Calculated properties

With vdW-DF2, we obtain for the MoCl₅ adsorption complex on O-terminated TiN(111), with the O overlayer continuing the N sublattice at 1 ML and one third of its atoms bonded to H (molecular adsorbate, areal density 1.08 nm⁻²) (remark: an idealized termination; a bond of the surface opens) a shortest Cl(adsorbate)-Ti(surface) bond length of 2.45 Å.

With rev-vdW-DF2, we obtain for adsorbed SiCl₃ on Si–Ti-terminated C54-TiSi₂(131) (lattice constants ordered a < b < c) (remark: some starts fell apart, so it may be short-lived) a shortest adsorbate-to-substrate Cl–Ti bond distance of 2.41 Å, a shortest adsorbate-to-substrate Si–Ti bond distance of 2.56 Å, a minimum Si-Si bond length between adsorbate and surface of 2.83 Å and a longest intra-adsorbate Cl-Si bond length of 2.37 Å.